Compound & Case & Theory & Result \\
\hline
cubic rocksalt (B1) GaN with zinc and germanium substituting 12.5% and 12.5% of the cations, respectively & fully relaxed, single Ga₃₆Zn₆Ge₆N₄₈ SQS & r²SCAN+rVV10 & ECN of Ga 5.9; mean Ga bond length 2.104 Å; ECN of Ge 5.9; mean Ge bond length 2.034 Å; ECN of Zn 5.9; mean Zn bond length 2.181 Å \\
layered hexagonal (held flat) GaN with Ca on 16.7% of the cation sites and Si on 16.7% of the cation sites & clamped to the wurtzite phase's (0001) plane at +2% biaxial strain, one quasi-random Ga32Ca8Si8N48 cell & r²SCAN+rVV10 & ECN of Ga 3.4; mean Ga bond length 1.912 Å; ECN of Ca 4.5; mean Ca bond length 2.245 Å; ECN of Si 3.7; mean Si bond length 1.768 Å \\